DFT results

At the PBE0-D3(BJ) on r2SCAN+rVV10 geometries level, the reaction Hf-O + HF → Hf-F + H-O of one molecule with one Hf-O bond in amorphous La2Hf2O7 (at one 2.27 Å bond picked for a low transition state, with the attacked Hf bonded to 6 O, and the leaving O to 2 Hf and 2 La at angles of 90°, 97° and 171° to the bond) (remark: a learned potential made the glass) shows a calculated Eg (Γ point, unreacted cell without the molecule) of 6.05 eV.

According to PBE0-D3(BJ) on r2SCAN+rVV10 geometries, the reaction B-O + HCl → B-Cl + H-O of one molecule with one B-O bond in borosilicate glass with four B to 15 Si (modelled as Si30B8O72) (at one 1.36 Å bond picked as typical, with the attacked B bonded to 3 O, and the leaving O to 1 B and 1 Si at an angle of 149° to the bond) (remark: the glass is a bond-switching model; the attacked bond doesn't fully break) has a calculated E_LUMO − E_HOMO at Γ for the TS cell of 7.18 eV and a calculated Eg(Γ) of the product cell of 7.34 eV.

At the PBE0-D3(BJ) on r2SCAN+rVV10 geometries level, the reaction Sr-O + HCl → Sr-Cl + H-O of one molecule with one Sr-O bond in SrTiO3 with an amorphous structure (one 2.44 Å Sr–O bond selected for low product energy, attacked Sr with 7 O neighbours, leaving O with 1 Ti and 3 Sr neighbours at 100°, 105° and 111° to the bond) (remark: a learned potential made the glass; the molecule splits at another bond first; the attacked bond doesn't fully break) shows a calculated Eg(Γ) of the product cell of 5.12 eV.

According to PBE0-D3(BJ) on r2SCAN+rVV10 geometries, the reaction S-S + HCl → S-Cl + H-S of one molecule with one S-S bond in GeS2 with an amorphous structure (at a representative 2.06 Å bond whose attacked S binds 1 S and 1 Ge and whose leaving S binds 1 S and 1 Ge at 95° to the bond) (remark: a learned potential made the glass; the highest of 2 saddles) has a calculated E_LUMO − E_HOMO at Γ for the TS cell of 3.11 eV.

According to PBE0-D3(BJ) on r2SCAN+rVV10 geometries, the reaction Si-H + H2 → Si-H + H2 of one molecule with one Si-H bond in hydrogenated amorphous silicon carbonitride (SiCN:H) with 21% H (modelled as Si46N32C26H28) (at one 1.47 Å bond picked for a low transition state, with the attacked Si bonded to 1 H, 2 N and 1 C, and the leaving H to 1 Si) (remark: the glass is a bond-switching model; this glass's gap and easiest reactions may be those of defects) has a calculated Eg (Γ point, unreacted cell without the molecule) of 4.65 eV, a calculated Eg(Γ) of the cell in the reactant complex of 4.63 eV and a calculated Eg(Γ) of the product cell of 4.64 eV.

According to PBE0-D3(BJ) on r2SCAN+rVV10 geometries, the reaction Si-O + H2S → Si-SH + H-O of one molecule with one Si-O bond in porous organosilica glass (SiCOH) with Me/Si = 2/3 (simulation cell: Si27C18O45H54) (attack on the Si of an SiO4 unit at one 1.61 Å bond chosen for a low saddle point, leaving O shared by 2 Si with a bridging angle of 146°) (remark: the glass is a bond-switching model) has a calculated Eg (Γ point, unreacted cell without the molecule) of 7.70 eV, a calculated Eg(Γ) of the cell in the reactant complex of 6.58 eV, a calculated E_LUMO − E_HOMO at Γ for the TS cell of 6.18 eV and a calculated Eg(Γ) of the product cell of 6.62 eV.

At the PBE0-D3(BJ) on r2SCAN+rVV10 geometries level, the reaction Al-O + HCl → Al-Cl + H-O of one molecule with one Al-O bond in HfAl2O5 with an amorphous structure (reaction at Al in 5-fold O coordination, cleaving a representative 1.8 Å bond to O that is linked to 2 Al and 1 Hf at 101° and 103° to the cleaved bond) (remark: a learned potential made the glass) shows a calculated Eg (Γ point, unreacted cell without the molecule) of 6.58 eV.

According to PBE0-D3(BJ) on r2SCAN+rVV10 geometries, the reaction Si-O + H2S → Si-SH + H-O of one molecule with one Si-O bond in borophosphosilicate glass (Si28B6P4O75, B:P:Si = 3:2:14) (attack on the Si of an SiO4 unit at one 1.62 Å bond chosen for a low saddle point, leaving O shared by 2 Si with a bridging angle of 144°) (remark: the glass is a bond-switching model) has a calculated Eg (Γ point, unreacted cell without the molecule) of 7.81 eV, a calculated Eg(Γ) of the cell in the reactant complex of 5.97 eV, a calculated E_LUMO − E_HOMO at Γ for the TS cell of 7.47 eV and a calculated Eg(Γ) of the product cell of 6.60 eV.

According to PBE0-D3(BJ) on r2SCAN+rVV10 geometries, the reaction Hf-O + HCl → Hf-Cl + H-O of one molecule with one Hf-O bond in Hf2Si2O5N2 with an amorphous structure (at one 2.02 Å bond picked for a low transition state, with the attacked Hf bonded to 3 O and 2 N, and the leaving O to 1 Si and 1 Hf at an angle of 104° to the bond) (remark: a learned potential made the glass) has a calculated Eg (Γ point, unreacted cell without the molecule) of 4.96 eV and a calculated Eg(Γ) of the cell in the reactant complex of 4.97 eV.

According to PBE0-D3(BJ) on r2SCAN+rVV10 geometries, the reaction Si-N + HCl → Si-Cl + H-N of one molecule with one Si-N bond in amorphous Si4O5N2 (at one 1.71 Å bond picked as typical, with the attacked Si bonded to 1 O and 3 N, and the leaving N to 3 Si at angles of 113° and 119° to the bond) (remark: a learned potential made the glass; the highest of 2 saddles; the attacked bond doesn't fully break) has a calculated E_LUMO − E_HOMO at Γ for the TS cell of 5.69 eV.

At the r2SCAN+rVV10 level, the reaction Si-H + H2S → Si-SH + H2 of one molecule with one Si-H bond in hydrogenated a-Si containing 10 atomic percent hydrogen (represented by H12Si108) (chosen typical bond 1.49 Å, attacked Si 2×H + 2×Si, leaving H 1×Si) (remark: a learned potential made the glass) shows a calculated Eg (Γ point, unreacted cell without the molecule) of 1.17 eV, a calculated Eg(Γ) of the cell in the reactant complex of 1.16 eV, a calculated E_LUMO − E_HOMO at Γ for the TS cell of 1.17 eV and a calculated Eg(Γ) of the product cell of 1.19 eV.

According to r2SCAN+rVV10, the reaction B-N + HBr → B-Br + H-N of one molecule with one B-N bond in sp²-bonded amorphous BN (bond selected as typical, B–N distance 1.48 Å, first shell of 3 N for the attacked B and 3 B for the leaving N, B–N–B angles involving the bond 105°, 108°) (remark: the glass is a bond-switching model) has a calculated Eg (Γ point, unreacted cell without the molecule) of 2.60 eV, a calculated Eg(Γ) of the cell in the reactant complex of 2.55 eV and a calculated Eg(Γ) of the product cell of 2.71 eV.

At the PBE0-D3(BJ) on r2SCAN+rVV10 geometries level, the reaction Na-O + NH3 → Na-NH2 + H-O of one molecule with one Na-O bond in amorphous Na2Si2O5 (at one 2.24 Å bond picked as typical, with the attacked Na bonded to 5 O, and the leaving O to 1 Si and 3 Na at angles of 86°, 116° and 120° to the bond) (remark: a learned potential made the glass; the attacked bond doesn't fully break) shows a calculated Eg(Γ) of the product cell of 4.85 eV.

According to r2SCAN+rVV10, the reaction Si-H + HCl → Si-Cl + H2 of one molecule with one Si-H bond in silicon-rich a-SiN:H ([H] = 13 at.%, cell composition Si52N56H16) (for a 1.48 Å Si–H bond picked as representative, Si environment 1 H + 2 N + 1 Si, leaving H attached to 1 Si) (remark: the glass is a bond-switching model; the highest of 2 saddles; a higher saddle may lie on the way) has a calculated E_LUMO − E_HOMO at Γ for the TS cell of 2.21 eV.

At the PBE0-D3(BJ) on r2SCAN+rVV10 geometries level, the reaction Si-F + H2S → Si-SH + HF of one molecule with one Si-F bond in fluorine-doped silicate glass (SiOF) with 7 at% F (Si36F8O68 supercell) (one representative site, reacting bond 1.58 Å, attacked Si coordinated by F (1.58 Å) and 3 O (1.61, 1.61, 1.61 Å), leaving F by 1 Si) (remark: the glass is a bond-switching model) shows a calculated Eg (Γ point, unreacted cell without the molecule) of 8.41 eV, a calculated Eg(Γ) of the cell in the reactant complex of 6.23 eV, a calculated E_LUMO − E_HOMO at Γ for the TS cell of 8.07 eV and a calculated Eg(Γ) of the product cell of 6.62 eV.